First-principles data

| Compound | Space group | Theory | Remark | Result |
|---|---|---|---|---|
| orthorhombic Li4VN3 | Ibca | r²SCAN shifted to the HSE06 gap | - | static index of refraction (electronic only) 2.38; electronic dielectric constant 5.66; index of refraction at 589 nm 2.53; optical anisotropy Δn in the long-wavelength limit 0.137; optical birefringence at 589 nm 0.139; Abbe number 12 |
| tetragonal Ti2Co2Pt | P4/mbm | r2SCAN meta-GGA | - | absolute value of the spin moment μS at the Co site (SOC included) 1.07 Bohr magnetons |
| monoclinic PdAsO4·H2O | C2/c | r2SCAN meta-GGA | - | absolute value of eQV_zz/h at the arsenic nucleus 23.9 MHz; As NQR frequency ν_NQR (highest line) 12.1 MHz |
| YHf2ZrN4 | Imma | r2SCAN meta-GGA | - | volume-normalised absorption cross-section of a small spherical particle in water over 400–700 nm 59 μm²/μm³; volume-normalised absorption cross-section of a small spherical particle in water over 700–1350 nm 1.4 μm²/μm³ |
| Mg2Bi | P4/nmm | HSE06 hybrid DFT | - | calculated electronic band gap 0.00 eV |
| monoclinic AuSc2NpO8 | C2/m | r²SCAN + spin-orbit coupling | - | SOC-induced valence-band spin splitting 0.00 meV; coefficient α of the SOC-induced valence-band spin splitting 0.00 eV Å; spin splitting of the conduction band 0.00 meV; linear spin-splitting coefficient of the conduction band 0.00 eV Å |
| orthorhombic Y3Sn5Bi2 | Cmmm | r²SCAN+rVV10 | - | optical reflectivity R at 450 nm 64 %; optical reflectivity R at 550 nm 64 %; optical reflectivity R at 633 nm 65 %; optical reflectivity R at 650 nm 66 % |
| monoclinic NiAu8Zn2 | C2/m | r2SCAN meta-GGA | - | product of resistivity and electron mean free path along the least favourable axis 15.1 ×10⁻¹⁶ Ω m² |
| hexagonal Sr2PdAl3 | P6_3/mmc | r2SCAN meta-GGA | - | absolute value of eQV_zz/h at the palladium nucleus 24.4 MHz; Pd NQR frequency ν_NQR (highest line) 7.31 MHz; electric field gradient Vzz at Al -1.23 ×10²¹ V/m²; quadrupole asymmetry parameter for aluminum 0.45; absolute value of eQV_zz/h at the aluminum nucleus 4.36 MHz; Al NQR frequency ν_NQR (highest line) 1.26 MHz |
| LaRuRh2Ga4 | R-3m | r2SCAN meta-GGA | - | average QTAIM atomic volume of La 23.5 Å^3; average QTAIM atomic volume of Ru 16.1 Å^3; average QTAIM atomic volume of Rh 20.1 Å^3; average QTAIM atomic volume of Ga 14.6 Å^3 |
| orthorhombic Ti5NbAl6 | Immm | r2SCAN meta-GGA | metallic, and in good metals electrons carry most of the heat | B/G 1.50; compressional wave velocity 7.33 km/s; sound velocity vT (shear mode) 4.36 km/s; average acoustic velocity 4.83 km/s; Debye temperature (ΘD) 568 K; amorphous limit of the lattice thermal conductivity 1.4 W/m-K |
| monoclinic Fe5Ni7 | C2/m | r2SCAN meta-GGA | - | C44 131 GPa; C55 102 GPa; C66 125 GPa; C15 -11.4 GPa; C25 10.3 GPa; C35 -11.3 GPa |
| rhombohedral Ti3NbS6 | R-3 | r2SCAN meta-GGA | - | Ti 3d PDOS at EF (states/eV/Ti atom) 1.00; Nb 4d PDOS at EF (states/eV/Nb atom) 1.17; S 3p PDOS at EF (states/eV/S atom) 0.089 |
| rhombohedral PdPt2Ag | R-3m | r2SCAN meta-GGA | - | Pd 4d PDOS per atom integrated over occupied states 9.2; Pd 4d-band center vs. EF (occupied states) -2.53 eV; Pt 5d PDOS per atom integrated over occupied states 9.0; Pt 5d-band center vs. EF (occupied states) -2.97 eV; Ag 4d PDOS per atom integrated over occupied states 9.8; Ag 4d-band center vs. EF (occupied states) -4.44 eV |
| orthorhombic MgZnGa | Amm2 | r2SCAN meta-GGA | - | dip position in the reflection spectrum 610 nm; R at the reflectance dip 64 % |
| tetragonal YCuMg30O32 | P4/mmm | r2SCAN meta-GGA | - | atomic volume 9.5 Å³/atom |